DFT results

[AM05] LiCa2RuO6 (space group I4/m): magnetic moment per atom = 0.07 μ_B/atom